Calculated properties

an SnS-type monolayer of SnTe, at +1% biaxial strain, uniform polarization reversal at fixed lattice, at the transition state; r²SCAN+rVV10 (remark: not checked against measurements); shortest Sn–Te bond length for 5-coordinate Sn: 2.89 angstrom; longest Sn-Te distance for 5-coordinate Sn: 3.41 angstrom